{"formula": "Si(111), with one H on each top Si atom", "case": "etch step (*Si)GeH2F + HF(g) + H2O(g) → *SiH + GeH2F2(g) + H2O(g) (HF breaking the last Ge-Si back bond, with H2O as the proton's relay), 1.15 nm² cell", "xc": "r2SCAN+rVV10", "change Δp in the outward component of the cell's electric dipole moment from the starting surface to the activated complex [e Å]": 0.04, "Hirshfeld charge on the reacting Si atom at the transition state [e]": 0.02, "Hirshfeld charge on the reacting Ge atom at the transition state [e]": 0.37, "Hirshfeld charge on the reacting F atom at the transition state [e]": -0.25, "Hirshfeld charge on the reacting O atom at the transition state [e]": -0.16, "outward surface dipole change per cell from before to after the step, with any gas-phase product removed [e Å]": 0.12}